Task: estimate the mBJ result for HfTiSiGeO8 (space group I-4m2) (remark: doubtful).
Answer: conduction-band effective mass 6.29 m_e

Task: estimate the MACE-MPA-0 (machine-learned potential) result for InGaAl2O6 (space group R3) (-2.4% isotropic strain within the (10-10) plane).
Answer: mean atomic volume 10 Å3/atom

Q: What does LDA give for Sr2MnCoO6 (space group P4/mmm) (-0.8% isotropic strain within the (100) plane)?
A: The magnetization M is 0.5 μ_B/atom.

Task: estimate the revPBE+D3(BJ) result for Li3Cl2Br (space group P-6m2).
Answer: mean atomic volume 17 Å3/atom

Q: What does r²SCAN give for Ge5C7 (space group Cm) (under an applied pressure of 2 GPa)?
A: The unit-cell edge length a is 13.31 Å, the cell length b is 2.858 Å, the cell length c is 7.712 Å, the crystal density is 5.152 g/cc, the mean NN distance is 1.748 Å and the shortest bond length from C to its first coordination sphere is 1.338 Å.

Task: estimate the GW (G₀W₀@PBE) result for C3Si (space group P3m1) (+2.4% shear strain between [0001] and [1-100]).
Answer: computed minimum direct energy gap 4.527 eV

Q: What does HSEsol give for ScInN2 (space group P3m1) (remark: doubtful: it includes the strain energy of another functional's geometry)?
A: The relative energy vs. P-3m1 ordering is 7.227 meV/atom.

Task: estimate the r²SCAN result for PbHfO3 (space group Amm2) (+1.2% isotropic strain within the (100) plane).
Answer: unit-cell edge length a 4.078 Å, cell length b 5.898 Å, cell length c 5.996 Å, crystal density 9.988 g/cc, mean NN distance 2.101 Å and shortest bond length from O to its first coordination sphere 2.020 Å

Q: What does GGA-PBEsol give for ZrHfO4 (space group P21/c) (-2.25% uniaxial strain along [001], other dimensions held)?
A: The mean NN distance is 2.071 Å, the shortest bond length from Hf to its first coordination sphere is 2.068 Å and the longest Hf–neighbour distance in the first coordination sphere is 2.074 Å.

Task: estimate the GGA-PBE result for CoPtGeSi (space group Pm).
Answer: DOS near EF (about ±0.2 eV) 0.227 states/eV per atom

Q: What does GGA-PBEsol give for ordered HgS0.5Te0.5 (space group P3m1) (uniaxially strained by -1% along [0001])?
A: The lowest zone-centre optic mode frequency (negative when imaginary) is 15.27 cm^-1.

Task: estimate the GGA-PBEsol result for Al4P3N (space group P-43m).
Answer: conduction-band effective mass 0.22 m_e

Task: estimate the PET-OMAD-S (machine-learned potential) result for AgHgI2 (space group P3m1) (remark: without LO-TO splitting).
Answer: ω_max(Γ) 114 cm^-1

Task: estimate the rev-vdW-DF2 result for GeBi2Sb2Te7 (space group P-3m1) (uniaxially strained by -4.5% along [11-20]).
Answer: mean atomic volume 32 Å3/atom

Q: What does PBE+D3(BJ) give for PtTa2P3F3 (space group Cm)?
A: The formation enthalpy is -1.2 eV per atom.

Q: What does GGA-PBE give for Rb5Sr2As3 (space group I4/mmm)?
A: The mean atomic volume is 40 Å3/atom.